Calculated properties

Q: What does r2SCAN+rVV10 give for tetragonal (P42/nmc) HfO2 with Gd on 6.25% of the cation sites and compensating vacancies on 1.56% of the O sites (clamped to the polar phase's (001) plane at -1% biaxial strain, in its own lowest orientation, one quasi-random Hf30Gd2O63 cell) (remark: the tetragonal cell is distorted, and is tetragonal only on average)?
A: The effective number of nearest neighbors of Gd is 7.6 and the mean bond length around Gd is 2.336 Å.